Calculated properties

formula & system & theory & remark & zirconium 3d5/2 core-electron binding energy shift (ΔCEBE) from the same level in the substrate [eV] & initial-state contribution to the Zr 3d5/2 core-level shift relative to the substrate peak [eV] & final-state contribution to the Zr 3d5/2 core-level shift relative to the substrate peak [eV] \\
\hline
clean ($\bar{1}$11) face of ZrO$_{2}$ in the monoclinic phase & surface Zr atom (bonded to 6 O, and to O of the adsorbate; 1.3 Å below the adsorbate-free surface's top heavy atom; one of 2 alike) beside reacted HCOOH (split into CHO2 (on Zr) and H (on O)), coverage 0.75 per nm² & r²SCAN ΔSCF on r²SCAN+rVV10 geometries & its lab check passed, but had no case like this; other products may be lower; less sure for a transition metal in a compound & 0.08 & -0.02 & 0.10 \\